Q: What does r2SCAN give for CdSb-type ZnSb (+2% uniaxial strain along [100])?
A: The energy relative to the unstrained cell is 2.371 meV/atom and the uniaxial stress, positive in tension is 1.516 GPa.

Task: estimate the PET-OMat-S (machine-learned potential) result for Al2B3N5 (Cm) (-4.5% biaxial strain in the (001) plane).
Answer: energy relative to the unstrained cell 63.24 meV/atom and mean in-plane stress, positive in tension -27.60 GPa